Simulation summary

CdTe (cadmium telluride), (110) face, t_film = 20.6 Å
functional: RPBE
theoretical band gap: 1.21 eV
experimental value: bulk CdTe (F-43m): band gap = 1.45 eV (298 K)

GdEuO2(11-20) surface in R3m, t_film = 5.7 Å
functional: DFT-PBE
mean distance to the closest neighbouring atom: 2.207 Å
z_max − z_min of the slab's atomic positions: 3.816 Å
minimum atomic pair distance r_min: 2.129 Å

PtTe in R-3m, (10-11) surface, 6.8 Å film
functional: DFT-PBE
remark: doubtful: it includes the strain energy of another functional's geometry
γ_surf: 0.57 J m⁻²

Pb6S3SeTe2(100) surface in C2/m, t_film = 13.2 Å
functional: hybrid DFT (HSE06)
theoretical minimum vertical band gap: 1.457 eV

Ti2SiGe(010) surface in C2/m, t_film = 3.7 Å
functional: DFT-PBE
work function Φ: 3.82 eV

Al4TeSeS2 in P3m1, S-site P (site 1 of 2), 1 of 8 replaced
functional: r2SCAN0
remark: doubtful
M_tot per cell: 1 μB

MnP-type PdSi in Pnma, (001) surface, 6.1 Å film
functional: DFT-PBE
density of states within about 0.2 eV of the Fermi energy: 0.446 states/eV per atom

wurtzite aluminum antimonide(11-20) surface in P63mc, t_film = 6.5 Å
functional: DFT-PBEsol
γ_surf: 0.60 J m⁻²

fluorite-type PtGa2 in Fm-3m, neutral Pt interstitial, 24-atom cell, Pt-rich
functional: TPSS
remark: doubtful: it includes the strain energy of another functional's geometry
ΔEf: -0.61 eV

PtPdSi2(010) surface in Pmc21, t_film = 12.2 Å
functional: DFT-PBE
mean distance to the closest neighbouring atom: 2.417 Å
z_max − z_min of the slab's atomic positions: 10.93 Å
minimum atomic pair distance r_min: 2.380 Å

ScVAlAs(100) surface in Pmn21, t_film = 5.6 Å
functional: MACE-MPA-0 (machine-learned potential)
γ_surf: 1.02 J m⁻²

BaZrO3 in Cmmm, N substituting for O (site 2 of 2), under +0.8% of biaxial strain in the (110) plane, 16.7% N
functional: TASK
M_tot per cell: 1 μB
maximum local spin moment: 0.329 μB

monoclinic InGaO3(100) surface in C2/m, t_film = 6.4 Å
functional: DFT (LDA)
E_vac − E_CBM: 5.20 eV

GeSi3O8 in C2, neutral Si vacancy defect (site 2 of 2), 24-atom supercell
functional: DFT-PBE
theoretical largest spacing between adjacent energy levels near the Fermi level: 2.706 eV
theoretical occupied-unoccupied gap: 0.861 eV

1T-hafnium disulfide, free-standing 2D crystal, 5L
functional: DFT (LDA)
mh* (harmonic average over directions): 3.869 m_e

Mo4S3Se5 in P3m1, Mo-site vanadium (site 2 of 4), 1 of 12 replaced
functional: DFT-PBEsol
remark: doubtful
M_tot per cell: 0.199 μB
maximum local spin moment: 0.123 μB